Calculations on a free-standing (100) film of 8 cation layers cut from non-polar orthorhombic (Pbcn) Hf0.5Zr0.5O2 (indexed on a 4.9 × 5.7 × 5.2 Å cell, Hf and Zr in alternate planes, bare) with HSE06 on r²SCAN+rVV10 geometries (remark: not checked against measurements) yield a surface energy (mean of both faces) of 1.88 J/m2, an energy relative to the bulk monoclinic (P21/c) phase of 518.9 meV per cation, an energy of the crystal that it was cut from relative to the bulk monoclinic (P21/c) phase of 84.1 meV per cation and a magnitude of the difference between its faces' vacuum levels of 0.00 eV.
Calculations on the etch step (*O)3SiF + F(g) → (*O)2SiF2 + *O• (F• breaking the Si-O back bond, from the Si side) on F-covered α-cristobalite SiO2(101), 4.9 F per nm² (1.63 nm² supercell) with ωB97M-V//r²SCAN+rVV10 (remark: not checked against measurements) yield an adsorption energy before reaction (negative if bound) of -0.13 eV and a reaction energy (from the separated reactants to the product) of -0.82 eV.
Calculations on the gas-phase dissociative electron attachment e⁻ + SeMe(SMe) → SeMe + SMe⁻ with ωB97M-V//ωB97X-D3(BJ) (remark: not checked against measurements) yield a thermochemical threshold energy at 0 K of 0.54 eV.
Calculations on PtSi (MnP-type) (010) plane, no roughness or adsorbates (slab supercell with a 134 Å² surface area per side) with r2SCAN meta-GGA (remark: not checked against measurements) yield a fraction of reflected electrons that keep their in-plane wavevector of 1 and a fraction of electrons reflected into another band of 0.09.
Calculations on the reaction P=O + HF → P(F)-OH of one molecule with one P=O bond in borophosphosilicate glass (BPSG) with 3 B and 2 P atoms per 14 Si atoms (Si28B6P4O75 cell) (lowest value found among bonds of this type) with r²SCAN+rVV10 (remark: barely checked against measurements; the glass is a bond-switching model; probably about 0.2 eV too low, to judge by coupled cluster on molecules) yield a transition-state energy (relative to the free gas and the empty glass) of -0.03 eV.
With r²SCAN+rVV10//rev-vdW-DF2, we obtain for the formation of Mo(CH3NCH2)(N(CH3)2)3* and H* from Mo(N(CH3)2)4* on the (110) surface of Mo with Si preadsorbed at an areal density of 14.3 nm⁻² (supercell area of 1.75 nm²) (remark: the same calculation in rev-vdW-DF2 missed its lab check on clean surfaces' barriers; it binds differently on the clean surface; the clean surface's cell may differ in width) an energy of the transition state less that on the clean surface, both relative to the gas of 3.17 eV.
With RPBE ΔSCF on r²SCAN+rVV10 geometries, we obtain for an F atom (in F5Mo; bonded to Mo, and to Ti of the surface; one of 4 alike) of the adsorbed product of the step MoF6 → MoF5* + F* on bare TiN(100) (coverage 0.86 per nm²) (remark: its lab check passed, but had no case like this; the program warned about the relaxation's electronic state; may be in another magnetic state; the product may have lower forms) a core-level F 1s binding energy (from the Fermi level, calibrated to one measured line) of 684.29 eV.
Calculations on D019 Al3Y with r²SCAN + Boltzmann transport (remark: this method missed its lab check) yield a phonon-limited resistivity at 673 K (along a) of 56.4 μΩ cm, a phonon-limited resistivity at 673 K (along c) of 23.3 μΩ cm and a phonon-limited resistivity at 673 K (averaged over directions) of 38.3 μΩ cm.
With TASK, we obtain for V_O near the SiO2/Si3N4 interface (layer: amorphous SiO2, distance from interface 2: 4.1 Å, bonded atoms: 2 Si) (remark: one site in one model; a metastable level in HSE06; the same calculation in HSE06 missed its lab check) a transition level above valence band of amorphous Si3N4 (+1/0) of 1.28 eV.
Calculations on the reaction Hf(NEtMe)4 → HfC12H32N4(H)* (in which the surface's O-H bond parts, with what it took from the surface in brackets; Hf(NEtMe)4 = tetrakis(ethylmethylamido)hafnium) at a full inhibitor layer of aniline (bound by aniline + OH* → C6H6N* + H2O; 4.2 per nm²), less one molecule per cell, on amorphous HfO2 surface with an OH density of 6.7 nm⁻² (surface cell area 1.19 nm²) with r²SCAN+rVV10 (remark: one patch of a glass that a learned potential made) yield a reacting N-H distance at the transition state of 1.44 Å, a reacting O-H distance at the transition state of 1.14 Å and a reacting Hf-O distance at the transition state of 4.32 Å.
With DFT (PBEsol), we obtain for the Ag solute atom at the (111) surface of copper [Fm-3m] (surface: vicinal (332) (unreconstructed), step: B (close-packed, triangular microfacet), terrace width: 11.7 Å, line density: 1 Ag/7.6 Å of step, site: substitutional Ag_Cu (top layer, mid-terrace)) a height above the unrelaxed terrace of 0.22 Å and a shortest Ag-Cu distance of 2.58 Å.
With transition-state theory on HSE06-D3(BJ)//r²SCAN+rVV10, we obtain for the reaction N-H* + N-AlCl2* → (N)2AlCl* + HCl (later ligand exchange; following N-H* + AlCl3 → N-AlCl2* + HCl; the grafted Al is bonded to one N and two NH2 of the surface) on AlN(10-10), with one NH2 on each top Al and one H on each top N (0.93 nm² cell) (remark: r2SCAN+rVV10 missed its lab check on barriers; may be largely strain; other bonds change too; the products lie above the transition state; the saddle may be that of another motion) a log10 of the rate constant of crossing the barrier in s⁻¹ (100 °C) of -13.1, a log10 of the rate constant of crossing the barrier in s⁻¹ (200 °C) of -7.5, a log10 of the rate constant of crossing the barrier in s⁻¹ (300 °C) of -3.8 and a log10 of the rate constant of crossing the barrier in s⁻¹ (400 °C) of -1.3.
With r²SCAN+rVV10//rev-vdW-DF2, we obtain for the reaction OH* → H* + O* on Co/Si-terminated CoSi(100) precovered with 15.4 Si per nm² (supercell area of 1.17 nm²) (remark: the same calculation in rev-vdW-DF2 missed its lab check on clean surfaces' barriers; the surface itself rearranges; the barrier may be too high, as the path starts above the reactants' lowest state; the slab's lower magnetic state isn't used) an activation barrier from the adsorbed reactant of 1.02 eV.
With transition-state theory on optB88-vdW//r²SCAN+rVV10, we obtain for the reaction [C2H3O2]* + Ru(dmbd)(CO)3 → [C2H3O2]Ru(dmbd)(CO)2* + CO (Ru(dmbd)(CO)3 = tricarbonyl(2,3-dimethylbutadiene)ruthenium) at a full inhibitor layer of acetic acid (bound by AcOH → C2H3O2* + ½ H2; 7.6 per nm²), less one molecule per cell, on bare Ru(0001) surface (surface cell area 1.57 nm², p = 10 Pa) (remark: not checked against measurements; from a constrained structure, not a true saddle; the true top may be higher; with estimated vibrations) a log10 of the net rate per site in s⁻¹, ignoring competing reactions (150 °C) of -26.1, a log10 of the net rate per site in s⁻¹, ignoring competing reactions (250 °C) of -21.7 and a log10 of the net rate per site in s⁻¹, ignoring competing reactions (350 °C) of -18.6.
With PBEsol (partly with r²SCAN force constants) + T-matrix and Boltzmann transport, we obtain for interstitial C in diamond cubic Si [Fd-3m] (charge +1, 1 unpaired electron, no free-carrier scattering, 1e20 defects/cm³) (remark: the same calculation in r2SCAN missed its lab check on dopants that give free carriers; leaves out scattering by the defect's spin or reorientation; from a small supercell, whose images affect the defect strongly) a lattice thermal conductivity at 200 K of 83.8 W/(m K), a lattice thermal conductivity at 400 K of 46.6 W/(m K) and a lattice thermal conductivity at 600 K of 33.0 W/(m K).
With r2SCAN meta-GGA, we obtain for tetragonal P42/nmc ZrO2 with Ba substituting 3.12% of the cation sites and charge-compensating vacancies on 1.56% of the O sites (Zr31BaO63 SQS supercell, one configuration, matched to the polar phase's (001) plane at -2% biaxial strain, own lowest-energy orientation) (remark: the same calculation in r2SCAN+rVV10 missed its lab check) an energy relative to the polar Pca21 film of 29.0 meV per formula unit.
With B2GP-PLYP-D3(BJ)//ωB97X-D3(BJ), we obtain for the gas-phase ion-pair formation e⁻ + SnHBr3 → SnBr3⁺ + H⁻ + e⁻ (remark: not checked against measurements) a thermochemical threshold energy at 0 K of 10.42 eV.
With r²SCAN+rVV10, we obtain for wurtzite-type GaN with magnesium substituted on 4.17% and tin on 4.17% of the cation sites (zero external stress, random alloy modelled by one Ga44Mg2Sn2N48 SQS) an effective coordination number of Ga of 4.0, a mean bond length of Ga of 1.946 Å, an effective coordination number of Mg of 4.0, a mean bond length of Mg of 2.041 Å, an effective coordination number of Sn of 4.0 and a mean bond length of Sn of 2.047 Å.
Calculations on the reaction Ru(Cp)* → Ru(cyclo[CCHCHCHCH])* + H* on Ru/Si-terminated CsCl-type RuSi(110) with RPBE//rev-vdW-DF2 (remark: this method puts whole depositions too far uphill) yield a reaction energy (each species adsorbed separately) of 0.98 eV.
Calculations on a Ga atom (bonded to 4 O at 1.86 to 1.90 Å) in In-Ga-Zn oxide (amorphous, 1:3:2 metal atomic ratio) (undefected host, quenched structure no. 3) with LAK on r²SCAN geometries (remark: such values missed their lab check; a learned potential made the glass) yield a quadrupole coupling C_Q of ⁷¹Ga of 28.3 MHz.
With RPBE//r²SCAN+rVV10, we obtain for the ligand transfer F* + Hhfac → hfac* + HF, which hands hfac to a top Ga atom (originally bonded to 3 F and 2 O) on fluorinated β-Ga2O3 (010) surface with an F coverage of 11.6 nm⁻² (1.37 nm² supercell) (remark: r2SCAN+rVV10 missed its lab check on barriers; a lower path may exist; the surface is metastable, as it has a lower form) an activation barrier (from the adsorbed state) of 0.98 eV, a transition-state energy (relative to the separated reactants) of 0.95 eV, a reverse barrier (from the adsorbed products) of 0.48 eV and an overall barrier (largest rise from any state to a later one, desorption included) of 0.98 eV.
Calculations on Sr in place of Hf at the 180° domain wall on (010) in polar orthorhombic (Pca21) HfO2 (with the tetragonal pattern kept and the polar layers in register, charge -2, defect at (0, 0, 0) of the non-polar parent's cell, one defect per 53 Å² of wall, wall moving with oxygen staying in its cation tetrahedron) with r²SCAN+rVV10 (remark: not checked against measurements; the wall slides freely from some places; uncorrected for its images' field, which can attract the wall) yield a highest overall climb for the wall to pass the defect (easier direction) of 0.465 eV and a highest overall climb for the wall to pass the defect (harder direction) of 0.483 eV.
With ωB97M-V//ωB97X-D3(BJ), we obtain for the gas-phase dissociative electron attachment e⁻ + SiEt3 → SiEt2 + C2H5⁻ (remark: not checked against measurements) a thermochemical threshold energy at 0 K of 2.64 eV.
Calculations on gaseous TiEt (name: ethyltitanium) with r²SCAN-D4//ωB97X-D3(BJ) (remark: the doublet is spin-contaminated, so the true gap may differ much) yield an electronic energy of the doublet relative to the quartet of 0.46 eV.
Calculations on SiH2CH2CHCH2* → CH2CHCH2* + SiH2* on Si-terminated IrSi(011) (lattice parameters b < a < c) with RPBE//rev-vdW-DF2 yield an activation barrier from the adsorbed reactant of 0.47 eV.
With scalar-relativistic r²SCAN, we obtain for an isolated pair of neutral He and Ni atoms (lowest electronic state found, relative to the separate atoms) (remark: not checked against measurements) an interaction energy (1.2 Å apart) of 2.584 eV, an interaction energy (1.3 Å apart) of 1.664 eV, an interaction energy (1.4 Å apart) of 1.158 eV, an interaction energy (1.5 Å apart) of 0.799 eV, an interaction energy (1.6 Å apart) of 0.575 eV and an interaction energy (1.8 Å apart) of 0.352 eV.
With DLPNO-CCSD(T)/CBS//B3LYP-D4 plus ωB97M-V/SMD solvation, we obtain for the aqueous cleavage of the Si-O bond of Si(CH2Cl)(OH)2-OSiH3 (a cluster model of a low-k film or a silane's monolayer) by OH⁻ (associative attack at 1 molar etchant, with 3 more water molecules included explicitly) (remark: this method missed its lab check) a Gibbs energy barrier at 25 °C (largest rise from the reactants or any minimum reached first) of 56.1 kJ/mol and a log10 of the Eyring rate per bond in s⁻¹ (25 °C, 1 mol/L of etchant) of 3.0.
With PBE0-D3(BJ)//ωB97X-D3(BJ), we obtain for the gas-phase dissociative electron attachment e⁻ + 1-C4H8 → CH2CHCH2CH2⁻ + H (parent molecule: 1-butene) (remark: not checked against measurements) a thermochemical threshold energy at 0 K of 4.15 eV.
Calculations on the Al adatom on Al/Nb-terminated D022 Al3Nb(112) (ideal cut) with r²SCAN + transition-state theory with r²SCAN vibrations (remark: this method missed its lab check on pure metals' adatoms; uses lower magnetic states in which it wasn't relaxed) yield a log10 of the defect's own diffusion coefficient in cm²/s at 300 °C (along [11-1]) of -4.2, a log10 of the surface mass-transport diffusivity δD in cm³/s at 100 °C (along [11-1], stoichiometric crystal) of -23.4, a log10 of the surface mass-transport diffusivity δD in cm³/s at 300 °C (along [11-1], stoichiometric crystal) of -18.6 and a log10 of the surface mass-transport diffusivity δD in cm³/s at 400 °C (along [11-1], stoichiometric crystal) of -17.3.
With ωB97M-V//r²SCAN+rVV10, we obtain for the reaction C6H5S* + H2 → PhSH + H* at a full inhibitor layer of benzenethiol (bound by PhSH + OH* → C6H5S* + H2O; 2.7 per nm²) on amorphous Al2O3 with 7.2 OH per nm² (1.11 nm² cell) (remark: r2SCAN+rVV10 missed its lab check on layers' densities and losses; one patch of a glass that a learned potential made; the reference surface relaxed to a lower form; the slab has a lower form) a reaction energy (from the separated reactants to the adsorbed products) of 0.72 eV, a reaction energy (from the separated reactants to the separated products) of 1.83 eV and a desorption energy of the gaseous product of 1.11 eV.
Calculations on a surface Co atom (bonded to H and 9 Co, and to S of the adsorbate; 0.2 Å above the adsorbate-free surface's top heavy atom) beside reacted MeSH (split into CH3S (on Co) and H (on Co)) on bare Co(0001) (coverage 1.19 per nm²) with PBEsol ΔSCF on r²SCAN+rVV10 geometries (remark: its lab check passed, but had no case like this; other products may be lower; about the mean of a spin-split line) yield a core-level Co 2p3/2 binding-energy shift (relative to the substrate's own line) of -0.15 eV.
Calculations on the reaction Ge (second layer) + Si (top layer) → Ge (top layer) + Si (second layer) (direct exchange between the top two layers; the two bonded atoms swap places directly, with no adatom or vacancy to help) on bare Si(001)-(2×1) surface, biaxial strain +3.0% (2.51 nm² supercell) with rev-vdW-DF2//r²SCAN+rVV10 (remark: not checked against measurements; a bare dimer is flat rather than buckled in some state; a higher saddle may lie on the way; a structure isn't fully relaxed; on this stretched face a flat dimer may be lower; other bonds change too) yield an activation barrier of 1.44 eV and a reverse barrier (from an intermediate) of 1.79 eV.